Simulation summary

| Compound | System | Theory | Remark | Result |
|---|---|---|---|---|
| Ti3AlC–monoclinic HfO2–Ti3AlC junction with all three layers (001)-oriented | O atom (bonded to 2 Hf at 2.02 to 2.04 Å and 1 La at 2.45 Å; bonded to the added La; 4.9 Å into the monoclinic HfO2(001) from the electrode's outer plane) at La on Hf's site (2.8 Å into the monoclinic HfO2(001) from the electrode's outer plane) in a stack | PBEsol ΔSCF on r2SCAN geometries | atoms' shifts narrowly missed their lab check; one small model of the interface; the stack's own moments are left out | core-level O 1s binding-energy shift (relative to the same atom without the defect) -0.34 eV; initial-state part of the O 1s shift (relative to the same atom without the defect) -0.36 eV; final-state (screening) part of the O 1s shift (relative to the same atom without the defect) 0.02 eV |
| reaction MoH(Cp)* → Mo(Cp)* + H* on Si-terminated tetragonal MoSi2(112) | - | RPBE//rev-vdW-DF2 | this method puts whole depositions too far uphill | reaction energy (each species adsorbed separately) -0.92 eV |
| monoclinic hafnium oxide | In_Hf-V_O associate, charge 0, spin 1/2, on the O site with 3 Hf at a mean 2.08 Å, about C1 symmetry, nucleus: O with 2 Hf at 1.99 to 2.03 Å and 1 In at 2.21 Å, 2.21 Å from the atom with the most spin | r2SCAN on HSE06 geometries | this charge is never the stable one; in a test radical the isotropic part was over 25% off the all-electron value | isotropic ¹⁷O hyperfine coupling a -41.3 MHz; axial ¹⁷O hyperfine coupling b (A∥ = a + 2b) -12.4 MHz |
| β-Si3N4(0001) with 6.0 NH2 and 6.0 NH per nm² | band of the bend of NH bonded to two Si (one mode per cell) at the reacting site after the step N-MoF5* + N2H4 → N-MoF4(NHNH2)* + HF (earlier: MoF6 binds at N-H and loses F as HF; one surface proton had also moved), 1.5 nm² cell | rev-vdW-DF2 | not checked against measurements; the product may have lower forms | infrared intensity (per cell, field normal to the surface) 3.0 km/mol |